Calculated properties

Compound  System  Method  Remark  Quadrupole coupling C_Q of ⁷¹Ga [MHz]
non-crystalline InGaZnO₄ formed by cooling at 3 kelvin per picosecond  Ga atom (bonded to 4 O; 1.85 Å from the defect) at an O vacancy (charge +2; the missing O was bonded to 2 Ga and 1 Zn; nearest metals Ga at 1.9 Å, Zn at 1.9 Å, Ga at 2.0 Å, Zn at 3.2 Å and Zn at 3.3 Å)  LAK on r2SCAN geometries  such values missed their lab check; a learned potential made the glass; the sign means little, as η is near 1  14.9